Ti8Al3Ga3 (C2/m); r²SCAN; density: 5.046 g/cm³; mean distance to the nearest neighbour: 2.553 Å; lattice constant a: 10.21 Å; lattice constant b: 9.811 Å; lattice constant c: 5.102 Å; β of the conventional cell: 120.0 °
Fe6CoNi (P4/mmm); PBEsol; density: 8.508 g/cm³; mean distance to the nearest neighbour: 2.426 Å; mean distance from Co to its 8 nearest neighbours: 2.422 Å; mean distance from Ni to its 8 nearest neighbours: 2.438 Å